| formula | case | theory | remark | displacement of Si from the lattice site [Å] |
|---|---|---|---|---|
| zinc blende ZnSe | point defect Si_Se, charge state 0, 2 unpaired spins | DFT-r2SCAN | rough, as its electronic state depends on the k-points | 0.04 |